DFT results

GGA-PBEsol predicts that Zn4S3Se in Pmn2_1 has a V/N of 20.0 Å³/atom.
r²SCAN predicts that K2SrI4 in C2/m has a mean distance between the potassium site and the 4 closest atoms of 3.524 Å.
r²SCAN gives MnPdLaGe2 in I-4m2 (+2% (110) biaxial strain, out-of-plane dimension fixed) a density of states within about 0.2 eV of the Fermi energy of 0.318 states/eV per atom, a spin polarization P close to the Fermi level of 10.95 %, a maximum local spin moment of 4.057 μB, a ΔE vs. the undeformed cell of 10.44 meV per atom and a mean in-plane stress σ∥ (positive = tensile) of 4.075 GPa.
MACE-MPA-0 (machine-learned potential) predicts that Zr3MgAs in Pm-3m has a lowest optical-branch frequency at the BZ center (negative for an imaginary mode) of -84.28 cm^-1.